* SrPd2ZnAl (I-4m2), (100) surface, 6.3 Å film: OFR2 workfunction 3.7 eV
* Hf3Al2 (P42/mnm), (100) facet, 7.5-Å-thick slab: HSE06 workfunction 3.8 eV
* La3In2Ge (P-3m1), (10-10) facet, 14.0-Å-thick slab: vdW-DF3-opt1 workfunction 3.3 eV
* MgYPd (P-62m), (10-10) facet, 19.2-Å-thick slab: r2SCAN workfunction 3.1 eV
* Rh2Zn4GeSi (P-6m2), (11-20) facet, 8.1-Å-thick slab: HSE06 workfunction 4.7 eV
* Cu2Bi2O2SSe (P4mm), sheet, 3 layers: r2SCAN+rVV10 (remark: doubtful) workfunction 6.3 eV
* Cr2Pt6B, (111) film, about 14 Å thick (on the ordered crystal's own axes), with V for the outermost Cr: HSE12 workfunction 5.6 eV
* Ni5Ge, (100) slab, ~11 Å thick, outermost Ni replaced by Pt: HISS (remark: doubtful) workfunction 4.9 eV
* Ag8As (I4/mmm), (100) facet, 13.0-Å-thick slab: r2SCAN+SOC workfunction 4.1 eV
* Ba4AgIn (P4/mmm), (101) surface, 7.9 Å film: r2SCAN+SOC workfunction 2.4 eV
* Rb3As2 (C2/c), (110) facet, 12.6-Å-thick slab: HSE06 workfunction 1.9 eV
* TaTcIrAl (F-43m), (110) facet, 6.5-Å-thick slab: r2SCAN+SOC workfunction 4.7 eV